Relaxed structures from a DFT study of the etch step (*N)(*O)2SiF + HCl(g) → (*N)(*O)SiClF + *OH (HCl breaking the Si-O back bond) on amorphous Si2N2O with 1.7 NH2, 3.4 OH and 3.4 NH per nm²

They can include metastable forms, forms that only their symmetry keeps from distorting, and reference structures, such as a clean host or a free molecule. Many lattices were held, and may come from another functional. Learned potentials proposed many of the starting structures, and made any amorphous part.

A slab (1 Cl, 1 F, 23 H, 37 N, 18 O and 35 Si atoms), relaxed in r2SCAN+rVV10 with the first 43 atoms held:
115
Lattice="10.922 0 0 0.0679 10.7905 0 0 0 25" pbc="T T F"
H 0.708 9.594 6
H 10.115 7.177 6.79
N 0.896 10.101 6.853
H 7.608 5.787 6.981
H 4.85 7.588 7.139
H 3.106 3.447 7.18
H 0.412 4.178 7.15
H 6.426 8.573 7.28
H 3.903 5.499 7.486
H 7.761 3.693 7.649
O 9.733 1.228 7.785
H 4.053 0.94 7.923
N 7.094 8.241 7.956
Si 10.594 10.637 7.956
N 2.712 3.195 8.079
Si 4.576 6.609 8.206
Si 7.427 6.565 8.23
Si 10.137 7.73 8.165
N 9.49 9.339 8.226
N 7.232 0.273 8.261
Si 1.631 9.395 8.302
H 3.095 9.39 8.338
N 7.762 3.068 8.436
Si 1.142 3.917 8.402
H 6.286 0.528 8.525
Si 8.35 1.5 8.583
N 0.922 7.84 8.628
Si 3.59 1.934 8.909
Si 7.85 9.495 8.861
N 6.018 6.035 9.082
N 8.939 6.819 9.06
N 0.775 10.541 9.269
N 3.588 7.161 9.469
O 0.424 2.97 9.571
N 1.164 5.246 9.554
Si 1.85 6.815 9.665
O 4.874 2.335 9.835
O 2.588 1.441 10.069
Si 8.107 3.356 10.133
N 8.503 1.684 10.304
N 9.365 4.446 10.44
Si 9.002 6.091 10.548
Si 0.161 4.258 10.594
Si 1.457 0.441 10.603
N 7.652 9.648 10.599
Si 6.165 5.456 10.738
N 6.685 3.818 10.95
Si 7.773 0.524 11.238
Si 3.84 7.156 11.176
O 2.465 10.037 11.246
Si 5.573 2.556 11.286
O 10.354 6.596 11.278
N 2.111 7.253 11.342
O 4.782 5.854 11.493
N 7.527 6.267 11.452
N 0.422 1.038 11.875
N 6.272 1.096 11.936
Si 1.825 8.785 12.045
O 4.437 8.357 12.088
N 0.158 9.109 12.072
N 0.428 4.03 12.317
Si 7.971 9.196 12.304
O 4.631 3.314 12.351
Si 10.452 7.632 12.54
N 8.801 10.72 12.513
Si 10.462 10.606 12.662
Si 0.807 2.419 12.855
N 8.852 7.911 12.934
Si 8.016 6.397 13.111
N 2.426 2.21 13.288
Si 5.906 0.157 13.383
N 6.632 9.341 13.374
Si 3.658 3.33 13.612
Si 4.042 8.959 13.604
Si 10.839 5.099 13.718
N 0.452 6.762 13.678
N 2.37 8.686 13.673
N 4.294 10.676 13.677
N 9.111 5.281 13.903
O 3.24 4.792 14.135
O 10.87 2.164 14.246
O 10.675 10.483 14.304
Si 3.178 1.063 14.359
N 7.095 6.639 14.525
O 6.569 0.938 14.673
Si 1.477 7.678 14.734
F 6.587 3.524 14.782
Si 6.5 8.256 14.798
N 4.264 2.337 14.911
N 4.813 8.226 14.913
N 0.707 4.559 15.136
Si 0.284 0.902 15.22
Si 5.875 2.213 15.343
H 0.111 9.256 15.327
Si 8.396 5.848 15.439
H 4.308 7.492 15.402
N 1.962 0.636 15.473
Si 2.319 5.014 15.5
H 0.321 3.774 15.637
N 2.417 6.689 15.767
O 0.619 8.569 15.808
H 10.025 7.532 16.062
O 7.238 8.877 16.098
H 2.217 10.7 16.157
H 7.439 4.07 16.436
N 9.238 6.985 16.401
H 7.997 8.32 16.404
H 3.308 3.371 16.607
O 8.072 4.769 16.599
H 9.535 0.846 16.701
O 10.486 0.986 16.66
H 2.344 6.972 16.738
O 2.875 4.215 16.793
Cl 6.201 2.186 17.345
H 9.464 6.628 17.321

A slab (1 F, 22 H, 37 N, 18 O and 35 Si atoms), relaxed in r2SCAN+rVV10 with the first 43 atoms held:
113
Lattice="10.922 0 0 0.0679 10.7905 0 0 0 25" pbc="T T F"
H 0.708 9.594 6
H 10.115 7.177 6.79
N 0.896 10.101 6.853
H 7.609 5.787 6.981
H 4.85 7.588 7.139
H 3.106 3.447 7.18
H 0.412 4.178 7.151
H 6.426 8.573 7.28
H 3.903 5.499 7.486
H 7.761 3.693 7.649
O 9.733 1.228 7.785
H 4.053 0.94 7.923
N 7.094 8.241 7.956
Si 10.594 10.637 7.956
N 2.712 3.195 8.079
Si 4.576 6.609 8.206
Si 7.427 6.565 8.23
Si 10.137 7.73 8.165
N 9.49 9.339 8.226
N 7.232 0.273 8.261
Si 1.631 9.395 8.302
H 3.095 9.39 8.338
N 7.762 3.069 8.437
Si 1.142 3.917 8.402
H 6.286 0.528 8.525
Si 8.35 1.501 8.583
N 0.922 7.84 8.628
Si 3.59 1.934 8.909
Si 7.85 9.495 8.861
N 6.018 6.035 9.082
N 8.939 6.819 9.06
N 0.775 10.541 9.269
N 3.588 7.161 9.469
O 0.424 2.97 9.571
N 1.164 5.246 9.554
Si 1.85 6.815 9.665
O 4.874 2.335 9.835
O 2.588 1.441 10.069
Si 8.107 3.356 10.133
N 8.503 1.684 10.305
N 9.365 4.446 10.44
Si 9.002 6.091 10.548
Si 0.161 4.258 10.594
Si 1.456 0.441 10.609
N 7.653 9.658 10.609
Si 6.163 5.466 10.729
N 6.687 3.828 10.955
Si 3.832 7.171 11.187
Si 7.768 0.536 11.254
Si 5.568 2.567 11.287
O 10.337 6.605 11.292
N 2.102 7.255 11.347
O 2.452 10.035 11.27
N 7.523 6.307 11.392
O 4.794 5.885 11.497
N 0.431 1.04 11.889
N 6.267 1.109 11.965
O 4.392 8.365 12.141
Si 1.805 8.78 12.066
N 0.134 9.108 12.068
O 4.599 3.363 12.3
N 0.416 4.02 12.324
Si 7.96 9.208 12.315
N 8.797 10.727 12.534
Si 10.424 7.642 12.551
Si 10.465 10.61 12.681
Si 0.825 2.419 12.874
Si 8.004 6.415 13.037
N 8.825 7.915 12.969
N 2.449 2.233 13.322
Si 5.92 0.17 13.435
N 6.626 9.33 13.401
Si 3.673 3.377 13.596
Si 10.745 5.077 13.716
N 0.364 6.747 13.704
N 2.31 8.676 13.718
Si 3.985 8.971 13.657
N 4.309 10.681 13.736
N 8.986 5.163 13.767
O 3.19 4.824 14.108
O 10.906 2.136 14.274
N 6.87 6.451 14.295
O 10.713 10.455 14.309
Si 3.244 1.122 14.394
O 6.601 0.991 14.696
Si 6.45 8.097 14.7
O 6.799 3.7 14.833
Si 1.377 7.67 14.779
N 4.364 2.419 14.874
Si 7.713 5.05 14.991
N 4.779 8.213 14.951
N 0.624 4.565 15.137
Si 0.334 0.855 15.224
Si 6.009 2.372 15.308
H 4.251 7.468 15.405
N 2.026 0.65 15.497
Si 2.25 5.008 15.466
H 0.289 3.733 15.596
H 10.756 9.053 15.571
N 2.362 6.677 15.779
O 0.53 8.481 15.921
O 7.403 8.471 15.977
H 2.293 10.656 16.112
H 7.453 9.405 16.204
H 3.386 3.403 16.482
O 10.435 0.886 16.62
N 8.229 5.12 16.588
O 2.797 4.136 16.724
H 2.205 6.911 16.755
F 6.166 2.294 16.888
H 8.677 5.949 16.949
H 7.762 4.588 17.305
H 10.88 1.216 17.403

A slab (1 Cl, 1 F, 23 H, 37 N, 18 O and 35 Si atoms), relaxed in r2SCAN+rVV10 with the first 43 atoms held:
115
Lattice="10.922 0 0 0.0679 10.7905 0 0 0 25" pbc="T T F"
H 0.708 9.594 6
H 10.115 7.177 6.79
N 0.896 10.101 6.853
H 7.609 5.787 6.981
H 4.85 7.588 7.139
H 3.106 3.447 7.18
H 0.412 4.178 7.151
H 6.426 8.573 7.28
H 3.903 5.499 7.486
H 7.761 3.693 7.649
O 9.733 1.228 7.785
H 4.053 0.94 7.923
N 7.094 8.241 7.956
Si 10.594 10.637 7.956
N 2.712 3.195 8.079
Si 4.576 6.609 8.206
Si 7.427 6.565 8.23
Si 10.137 7.73 8.165
N 9.49 9.339 8.226
N 7.232 0.273 8.261
Si 1.631 9.395 8.302
H 3.095 9.39 8.338
N 7.762 3.069 8.437
Si 1.142 3.917 8.402
H 6.286 0.528 8.525
Si 8.35 1.501 8.583
N 0.922 7.84 8.628
Si 3.59 1.934 8.909
Si 7.85 9.495 8.861
N 6.018 6.035 9.082
N 8.939 6.819 9.06
N 0.775 10.541 9.269
N 3.588 7.161 9.469
O 0.424 2.97 9.571
N 1.164 5.246 9.554
Si 1.85 6.815 9.665
O 4.874 2.335 9.835
O 2.588 1.441 10.069
Si 8.107 3.356 10.133
N 8.503 1.684 10.305
N 9.365 4.446 10.44
Si 9.002 6.091 10.548
Si 0.161 4.258 10.594
Si 1.456 0.443 10.606
N 7.65 9.657 10.615
Si 6.159 5.465 10.728
N 6.686 3.828 10.959
Si 3.83 7.182 11.19
Si 7.759 0.54 11.257
Si 5.556 2.569 11.299
O 10.335 6.604 11.291
N 2.098 7.26 11.345
O 2.451 10.037 11.261
N 7.525 6.311 11.382
O 4.799 5.901 11.5
N 0.433 1.046 11.884
N 6.26 1.108 11.977
O 4.377 8.382 12.145
Si 1.799 8.788 12.059
N 0.126 9.112 12.055
O 4.591 3.384 12.302
N 0.422 4.017 12.324
Si 7.96 9.214 12.329
Si 10.431 7.643 12.545
N 8.794 10.733 12.537
Si 10.464 10.618 12.672
Si 0.842 2.415 12.874
Si 8.013 6.429 13.01
N 8.833 7.919 12.979
N 2.459 2.232 13.332
N 6.642 9.317 13.438
Si 5.924 0.167 13.466
Si 3.681 3.383 13.622
Si 10.773 5.071 13.714
N 0.364 6.74 13.695
N 2.278 8.703 13.713
Si 3.955 8.977 13.666
N 8.99 5.16 13.766
N 4.312 10.678 13.766
O 3.187 4.821 14.15
N 6.848 6.431 14.242
O 10.909 2.146 14.27
O 10.726 10.473 14.296
Si 3.256 1.134 14.426
O 6.634 0.994 14.702
Si 6.4 8.076 14.712
N 4.405 2.409 14.849
Si 1.351 7.692 14.777
Si 7.671 5.057 14.898
N 4.738 8.185 14.937
O 6.886 3.66 14.967
Si 0.344 0.867 15.233
N 0.618 4.57 15.164
Si 6.008 2.336 15.364
H 4.232 7.439 15.416
N 2.023 0.682 15.52
H 0.388 3.648 15.504
Si 2.249 5.042 15.511
H 10.739 9.109 15.47
N 2.332 6.718 15.767
O 0.428 8.476 15.874
O 7.295 8.422 16.046
H 2.24 0.05 16.284
N 8.17 5.417 16.597
H 9.58 0.669 16.674
O 10.503 0.942 16.657
H 8.693 6.295 16.65
H 2.312 6.985 16.745
O 2.717 4.186 16.795
F 6.173 2.195 16.931
H 6.787 8.261 16.855
H 3.591 4.432 17.15
H 8.707 4.685 17.061
H 7.203 5.565 17.112
Cl 5.407 5.879 17.412

A slab (1 F, 22 H, 37 N, 18 O and 35 Si atoms), relaxed in r2SCAN+rVV10 with the first 43 atoms held:
113
Lattice="10.922 0 0 0.0679 10.7905 0 0 0 25" pbc="T T F"
H 0.708 9.594 6
H 10.115 7.177 6.79
N 0.896 10.101 6.853
H 7.609 5.787 6.981
H 4.85 7.588 7.139
H 3.106 3.447 7.18
H 0.412 4.178 7.151
H 6.426 8.573 7.28
H 3.903 5.499 7.486
H 7.761 3.693 7.649
O 9.733 1.228 7.785
H 4.053 0.94 7.923
N 7.094 8.241 7.956
Si 10.594 10.637 7.956
N 2.712 3.195 8.079
Si 4.576 6.609 8.206
Si 7.427 6.565 8.23
Si 10.137 7.73 8.165
N 9.49 9.339 8.226
N 7.232 0.273 8.261
Si 1.631 9.395 8.302
H 3.095 9.39 8.338
N 7.762 3.069 8.437
Si 1.142 3.917 8.402
H 6.286 0.528 8.525
Si 8.35 1.501 8.583
N 0.922 7.84 8.628
Si 3.59 1.934 8.909
Si 7.85 9.495 8.861
N 6.018 6.035 9.082
N 8.939 6.819 9.06
N 0.775 10.541 9.269
N 3.588 7.161 9.469
O 0.424 2.97 9.571
N 1.164 5.246 9.554
Si 1.85 6.815 9.665
O 4.874 2.335 9.835
O 2.588 1.441 10.069
Si 8.107 3.356 10.133
N 8.503 1.684 10.305
N 9.365 4.446 10.44
Si 9.002 6.091 10.548
Si 0.161 4.258 10.594
Si 1.456 0.441 10.608
N 7.655 9.657 10.611
Si 6.164 5.466 10.73
N 6.687 3.828 10.955
Si 3.832 7.173 11.187
Si 7.769 0.535 11.254
Si 5.567 2.566 11.288
O 10.336 6.608 11.291
N 2.101 7.255 11.347
O 2.45 10.035 11.269
N 7.525 6.306 11.393
O 4.794 5.887 11.498
N 0.429 1.041 11.886
N 6.267 1.108 11.965
O 4.391 8.37 12.139
Si 1.803 8.78 12.065
N 0.132 9.109 12.071
O 4.599 3.359 12.304
N 0.418 4.022 12.322
Si 7.96 9.207 12.32
N 8.796 10.728 12.538
Si 10.425 7.64 12.553
Si 10.464 10.613 12.682
Si 0.823 2.42 12.868
Si 8.007 6.413 13.037
N 8.826 7.915 12.974
N 2.446 2.23 13.321
Si 5.919 0.168 13.436
N 6.627 9.328 13.408
Si 3.668 3.376 13.597
Si 10.75 5.074 13.721
N 0.368 6.743 13.702
N 2.306 8.681 13.715
Si 3.98 8.974 13.655
N 4.307 10.684 13.741
N 8.988 5.162 13.774
O 3.189 4.824 14.111
O 10.894 2.145 14.261
N 6.871 6.45 14.292
O 10.716 10.467 14.311
Si 3.237 1.122 14.401
O 6.601 0.993 14.697
Si 6.437 8.087 14.701
O 6.792 3.702 14.827
Si 1.377 7.673 14.778
N 4.358 2.418 14.877
Si 7.709 5.05 14.993
N 4.769 8.216 14.95
N 0.634 4.56 15.14
Si 0.334 0.878 15.226
Si 6.001 2.376 15.303
H 4.236 7.473 15.404
N 2.018 0.666 15.506
Si 2.257 5.015 15.474
H 10.776 9.079 15.528
H 0.286 3.754 15.636
N 2.364 6.685 15.778
O 0.516 8.483 15.906
O 7.369 8.445 16
H 2.284 10.729 16.185
H 7.224 9.32 16.373
H 3.344 3.393 16.517
N 8.211 5.111 16.593
H 9.573 0.979 16.683
O 10.534 0.976 16.671
O 2.821 4.176 16.742
H 2.225 6.926 16.755
F 6.193 2.285 16.881
H 8.669 5.93 16.963
H 7.741 4.576 17.307

A slab (1 F, 22 H, 37 N, 18 O and 35 Si atoms), relaxed in r2SCAN+rVV10 with the first 43 atoms held:
113
Lattice="10.922 0 0 0.0679 10.7905 0 0 0 25" pbc="T T F"
H 0.708 9.594 6
H 10.115 7.177 6.79
N 0.896 10.101 6.853
H 7.609 5.787 6.981
H 4.85 7.588 7.139
H 3.106 3.447 7.18
H 0.412 4.178 7.151
H 6.426 8.573 7.28
H 3.903 5.499 7.486
H 7.761 3.693 7.649
O 9.733 1.228 7.785
H 4.053 0.94 7.923
N 7.094 8.241 7.956
Si 10.594 10.637 7.956
N 2.712 3.195 8.079
Si 4.576 6.609 8.206
Si 7.427 6.565 8.23
Si 10.137 7.73 8.165
N 9.49 9.339 8.226
N 7.232 0.273 8.261
Si 1.631 9.395 8.302
H 3.095 9.39 8.338
N 7.762 3.069 8.437
Si 1.142 3.917 8.402
H 6.286 0.528 8.525
Si 8.35 1.501 8.583
N 0.922 7.84 8.628
Si 3.59 1.934 8.909
Si 7.85 9.495 8.861
N 6.018 6.035 9.082
N 8.939 6.819 9.06
N 0.775 10.541 9.269
N 3.588 7.161 9.469
O 0.424 2.97 9.571
N 1.164 5.246 9.554
Si 1.85 6.815 9.665
O 4.874 2.335 9.835
O 2.588 1.441 10.069
Si 8.107 3.356 10.133
N 8.503 1.684 10.305
N 9.365 4.446 10.44
Si 9.002 6.091 10.548
Si 0.161 4.258 10.594
Si 1.456 0.44 10.608
N 7.655 9.657 10.61
Si 6.163 5.466 10.73
N 6.687 3.827 10.955
Si 3.832 7.173 11.187
Si 7.769 0.535 11.254
Si 5.567 2.566 11.288
O 10.337 6.608 11.289
N 2.101 7.255 11.347
O 2.451 10.035 11.27
N 7.524 6.307 11.393
O 4.794 5.886 11.498
N 0.429 1.04 11.886
N 6.267 1.107 11.966
O 4.391 8.369 12.14
Si 1.804 8.78 12.066
N 0.133 9.109 12.073
O 4.599 3.359 12.304
N 0.42 4.021 12.321
Si 7.961 9.207 12.319
N 8.796 10.727 12.538
Si 10.426 7.64 12.552
Si 10.465 10.613 12.683
Si 0.824 2.42 12.868
Si 8.008 6.413 13.037
N 8.827 7.915 12.973
N 2.446 2.228 13.322
Si 5.919 0.166 13.436
N 6.628 9.326 13.407
Si 3.668 3.375 13.598
Si 10.751 5.074 13.718
N 0.369 6.742 13.7
N 2.308 8.68 13.716
Si 3.981 8.973 13.656
N 4.307 10.682 13.743
N 8.99 5.161 13.767
O 3.19 4.822 14.113
O 10.894 2.146 14.261
N 6.874 6.447 14.295
O 10.716 10.469 14.313
Si 3.237 1.12 14.402
O 6.603 0.991 14.697
Si 6.44 8.085 14.701
O 6.794 3.7 14.825
Si 1.377 7.671 14.778
N 4.36 2.417 14.877
Si 7.716 5.045 14.989
N 4.772 8.213 14.951
N 0.631 4.562 15.139
Si 0.334 0.879 15.227
Si 6.003 2.374 15.302
H 4.238 7.472 15.406
N 2.018 0.667 15.507
Si 2.254 5.013 15.474
H 10.776 9.08 15.525
H 0.282 3.756 15.634
N 2.363 6.683 15.778
O 0.512 8.48 15.904
O 7.377 8.448 15.996
H 2.284 10.73 16.188
H 7.246 9.33 16.357
H 3.342 3.391 16.517
N 8.235 5.097 16.584
H 9.573 0.991 16.683
O 10.534 0.98 16.671
O 2.812 4.17 16.741
H 2.221 6.923 16.755
F 6.198 2.285 16.88
H 8.735 5.897 16.942
H 7.767 4.575 17.308
